Computed values

Q: What does rev-vdW-DF2 give for scission of surface-bound Ti(HI)NI₂ into surface-bound TiNI₂ and HI on the N/Ti termination of TiN(100)?
A: The length of the breaking Ti-I bond in the transition state is 3.52 Å, the absolute value of the transition-state imaginary frequency, frozen slab is 22 cm-1, the Q_ads^TS (Bader, net) is -0.77 e and the zero-point energy contribution to the forward activation barrier is -0.01 eV.